Q: What does BSE on r2SCAN give for NOF3 [Cc]?
A: The F K-edge XLD is 10.123 Mb and the energy of the first F K-edge peak below the conduction band minimum (BSE) is 7.2 eV.

Task: estimate the BSE on r2SCAN result for monoclinic dithionitronium hexafluoroarsenate ((NS2)(AsF6)) [C2/m].
Answer: F K-edge XLD 2.671 Mb and energy of the first F K-edge peak below the conduction band minimum (BSE) 1.6 eV